Computed values

Q: What does DFT (LDA) give for the point defect Cl_Te in Y₄As₃Te in P6₃/mmc, #194 (1 in 6)?
A: The density of states within about 0.4 eV of the Fermi energy is 0.291 states/eV per atom.

Q: What does SCAN0 give for the point defect Ti_Sc in Sc₂In₂GaN₅ in Immm, #71 (1 in 6)?
A: The computed HOMO-LUMO energy gap ΔEHL is 1.667 eV, the total magnetization of the cell is 1 μ_B and the maximum local spin moment is 0.756 μ_B.

Q: What does DFT-PBEsol give for a (010)-oriented W₃Mo₂ surface in Fmmm, #69 (6.7 Å film)?
A: The surface energy is 3.5 J/m².

Task: estimate the hybrid DFT (HSE06) result for the neutral point defect Oᵢ in MgCdSTe in I2₁2₁2₁, #24 (32-atom cell, from the pure elements).
Answer: E_form -0.9 eV

Task: estimate the r2SCAN+SOC result for the point defect Cd_In (site 1 of 3) in IrIn₆ in P4/mmm, #123 (1 in 24).
Answer: density of states within about 0.4 eV of the Fermi energy 0.415 states/eV per atom

Task: estimate the hybrid DFT (HSE06) result for the (100) surface of K2NaSbO4 in I-4 (15.3 Å film).
Answer: VBM depth below vacuum 7.2 eV

Q: What does MACE-MPA-0 (machine-learned potential) give for a (110)-oriented La₃Ag₄Sn₂Ge₂ surface in C2/m, #12 (6.5 Å film)?
A: The surface energy is 0.9 J/m².

Q: What does DFT (r2SCAN) give for the neutral point defect V_In in Nb₅In in P4/mmm, #123 (24-atom cell)?
A: The mean outward relaxation of the nearest neighbours around the defect is -0.048 Å and the largest displacement magnitude among host-lattice atoms is 0.105 Å.